Simulation summary

a-HfO2 with a surface OH coverage of 6.7 per nm², reaction SiMe2(tBu)(NMe2) → SiMe2(tBu)* + NMe2* (with further changes of bonds; SiMe2(tBu)(NMe2) = (tert-butyl)(dimethylamino)dimethylsilane), in-plane cell area 1.19 nm²
functional: optB88-vdW//r2SCAN+rVV10
remark: not checked against measurements; one patch of a glass that a learned potential made; other bonds change too
reaction energy to the adsorbed products, relative to the separated reactants: -2.38 eV

(111) surface of iridium carrying 5.9 Cl per nm² on the terrace, etch step *IrCl3 + *Cl → IrCl4(g) (the Ir is an adatom, and takes Cl from the terrace), 1.02 nm² slab cell
functional: r2SCAN+rVV10
remark: not checked against measurements
ΔE_rxn (to adsorbed products): 0.45 eV
reaction energy to the adsorbed product in its lowest form found: -0.08 eV

amorphous Si3N4 with 4.3 NH2 and 4.3 NH per 100 Å² of surface, reaction RuCpEt(CO)2 → Ru(C5H5)Et(CO)* + CO (RuCpEt(CO)2 = dicarbonyl(cyclopentadienyl)(ethyl)ruthenium) at a full inhibitor layer of acetic acid (bound by AcOH + NH2* → C2H3O2* + NH3; 4.3 per nm²), less one molecule per cell,, in-plane cell area 1.16 nm²
functional: ωB97M-V//r2SCAN+rVV10
remark: not checked against measurements; its edge-sharing tetrahedra may be unusually reactive; one patch of a glass that a learned potential made; the slab has a lower form
reaction energy to the adsorbed products, relative to the separated reactants: 0.42 eV

the reaction SiHF* → SiF* + H* on Mo/Si-terminated tetragonal MoSi2(110)
functional: rev-vdW-DF2
remark: not checked against measurements
ΔE_r (each adsorbed species calculated separately): 0.12 eV

clean In0.5Ga0.5P (110), reaction Ga(CH3)3(g) → Ga(CH3)2* + CH3* (dissociative adsorption; Ga(CH3)2 goes to the P atom and CH3 to the Ga atom) at two bonded surface atoms (bare Ga and bare P), in-plane supercell area 1.36 nm²
functional: ωB97M-V//r2SCAN+rVV10
remark: not checked against measurements; one random arrangement of the alloy
energy of reaction, from isolated reactants to product: -1.46 eV

CCCCC(ads) → CCC(ads) + C2(ads) on CoSi2(111) with Si termination
functional: rev-vdW-DF2
remark: not checked against measurements; the surface itself rearranges
ΔE_r (each adsorbed species calculated separately): 0.82 eV

clean Mo(110) surface, reaction [C4H9S]* + MoOF4 → F* + [C4H9S]MoOF3* at a full inhibitor layer of butanethiol (bound by BuSH → C4H9S* + ½ H2; 5.9 per nm²), less one molecule per cell,, in-plane cell area 1.54 nm²
functional: rev-vdW-DF2//r2SCAN+rVV10
remark: not checked against measurements
reaction energy to the adsorbed products, relative to the separated reactants: -2.91 eV
ΔE_rxn (separated reactants → separated products): 1.32 eV

stepped 4H-SiC(000-1) surface with bilayer steps, H-terminated except at the reaction site, reaction SiCl2(g) → SiCl2* (addition to dangling bonds; one Si atom bonds to the bare site) at a bare Si atom at a step's edge, co-adsorbed H on an adjacent Si, slab supercell with 2.62 nm² surface area per side
functional: RPBE//r2SCAN+rVV10
remark: not checked against measurements
energy of reaction, from isolated reactants to product: -1.03 eV